Computed values

crystal & symmetry & case & experiment & method & remark & result \\
\hline
B2 CoAl & Pm3̄m & - & Young's modulus = 294 GPa (B2) & AM05 & - & near-Fermi-level density of states (DOS, window half-width ≈ 0.2 eV) 0.407 states/eV per atom; Hill-averaged shear modulus G_H 122.0 GPa; VRH-averaged elastic modulus E 303.0 GPa; elastic stiffness c11 307.0 GPa; elastic stiffness c12 139.8 GPa; elastic stiffness c44 157.2 GPa \\
Zn₂Al₃ & C2/m & +2% isotropic strain within the (100) plane & - & DFT (PBE) & - & near-Fermi-level density of states (DOS, window half-width ≈ 0.2 eV) 0.355 states/eV per atom \\
Sr2ZrNbO6 & P4/mmm & - & - & AM05 & doubtful & near-Fermi-level density of states (DOS, window half-width ≈ 0.2 eV) 0.214 states/eV per atom \\
TaWS₂Se₂ & P3m1 & +3% isotropic strain within the (0001) plane & - & WC & - & near-Fermi-level density of states (DOS, window half-width ≈ 0.2 eV) 0.434 states/eV per atom \\
L10 NiFe & - & - & Fe0.5Ni0.5 (alloy, Fm-3m): ordered moment = 2.54 μB (single crystal, for Fe, 300 K, disordered, neutron scattering) & WC & - & near-Fermi-level density of states (DOS, window half-width ≈ 0.2 eV) 0.643 states/eV per atom; average Fermi velocity 4.538 10⁵ m/s; near-E_F spin polarization -24.99 %; largest local magnetic moment (spin contribution) 2.519 μB \\
Ag2In4Sn & I4mm & +2.4% biaxial strain in the (100) plane & - & DFT (PBEsol) & - & near-Fermi-level density of states (DOS, window half-width ≈ 0.2 eV) 0.443 states/eV per atom; E(ε) − E(0) 5.733 meV per atom; average in-plane normal stress (+ tensile, − compressive) 1.608 GPa \\
ordered Hf₀.₄Ti₀.₆N & R3̄m & +2% isotropic strain within the (0001) plane & - & SCAN & - & near-Fermi-level density of states (DOS, window half-width ≈ 0.2 eV) 0.388 states/eV per atom \\
RuNiSi₄ & R3̄m & external pressure of 2 GPa & - & DFT (PBEsol) & - & near-Fermi-level density of states (DOS, window half-width ≈ 0.2 eV) 0.343 states/eV per atom \\
Heusler Rh₂CuSn & Fm3̄m & - & - & rev-vdW-DF2 & - & near-Fermi-level density of states (DOS, window half-width ≈ 0.2 eV) 0.415 states/eV per atom; average Fermi velocity 4.921 10⁵ m/s \\
NbW₂S₆ & - & isolated sheet, +2.4% uniaxial strain along the shortest lattice vector & - & DFT (PBEsol) & - & near-Fermi-level density of states (DOS, window half-width ≈ 0.2 eV) 0.312 states/eV per atom \\
zinc-blende InBi & - & -0.8% isotropic strain within the (110) plane & - & optB88-vdW & doubtful & near-Fermi-level density of states (DOS, window half-width ≈ 0.2 eV) 0.120 states/eV per atom \\
V₂GaN MAX phase & - & under uniaxial strain of +2% in the [0001] direction, other dimensions fixed & - & r2SCAN+rVV10 & - & near-Fermi-level density of states (DOS, window half-width ≈ 0.2 eV) 0.763 states/eV per atom \\